{"formula": "amorphous InGaZnO4 cooled from the melt at 3 K/ps", "case": "O atom (bonded to 1 In, 1 Ga and 1 Zn at 1.86 to 2.10 Å), quenched, defect-free, sample ID 5", "xc": "DFT-r2SCAN", "remark": "such values missed their lab check; a learned potential made the glass", "nuclear quadrupole coupling constant C_Q of ¹⁷O [MHz]": 2.76, "EFG tensor asymmetry": 0.08}
{"formula": "amorphous In-Ga-O with In:Ga = 1:2", "case": "O atom (bonded to 2 In and 1 Ga; 3.25 Å from the defect) at an O vacancy (charge +2; the missing O was bonded to 4 In; nearest metals In at 2.0 Å, In at 2.2 Å, In at 2.5 Å, Ga at 3.2 Å and In at 3.5 Å)", "xc": "HSE06 on r2SCAN geometries", "remark": "such values missed their lab check; a learned potential made the glass; includes a lasting rearrangement of the glass", "nuclear quadrupole coupling constant C_Q of ¹⁷O [MHz]": 5.58}
{"formula": "amorphous 4:1:1 indium-gallium-zinc oxide", "case": "O atom (bonded to 3 In and 1 Ga at 2.05 to 2.29 Å), quenched, defect-free, sample ID 1", "xc": "DFT-r2SCAN", "remark": "such values missed their lab check; a learned potential made the glass", "nuclear quadrupole coupling constant C_Q of ¹⁷O [MHz]": -1.76, "EFG tensor asymmetry": 0.82}